DFT results

cubic nickel platinum silicide NiPt3Si8 (Pm-3m, cubic) was studied in DFT (r2SCAN) (remark: doubtful), where its mixing enthalpy with respect to Fm-3m NiSi2 and Fm-3m PtSi2 equals 21.82 meV atom⁻¹.

Within hybrid DFT (HSE06), a (11-20)-cut slab of platinum zinc aluminum silicide Pt2Zn4AlSi (about 10 Å thick (on the ordered crystal's own axes), with Ni for the outermost Pt) is found to have a DOS near EF (about ±0.2 eV) of 0.225 states/eV per atom.

monoclinic strontium indium rhenium oxide Sr2InReO6 (P21/c, monoclinic) was studied in DFT (PBEsol), where its atomic volume equals 13 A^3/atom.

Within rMS-RPBEl, a neutral H interstitial in Ti2Ir9Ni (P4/mmm) (48-atom cell) is found to have a DOS near EF (about ±0.4 eV) of 0.894 states/eV per atom.